Calculated properties

r²SCAN+rVV10 predicts that P63/mmc SrIn2P2(0001) on F-43m BAs(111)B has a W_sep of 1.93 J/m², a minimum atom–atom distance between film and substrate of 1.92 Å and an interfacial dipole energy of -0.675 eV.

r²SCAN+rVV10 predicts that tetragonal GeO2(100)/orthorhombic Si2CN4(100) has a W_sep of 1.51 J/m², a minimum atom–atom distance between film and substrate of 1.65 Å and an interfacial dipole energy of -0.0285 eV.

r²SCAN+rVV10 gives Fdd2 Sr3P4(010) on I4/mmm Sr4P2O(101) a W_sep of 0.792 J/m², a minimum atom–atom distance between film and substrate of 2.31 Å and an interfacial dipole energy of 0.711 eV.

r²SCAN+rVV10 predicts that hexagonal Co(0001)/hexagonal BN(0001) (remark: this method failed a lab check: work of separation) has a W_sep of 1.13 J/m².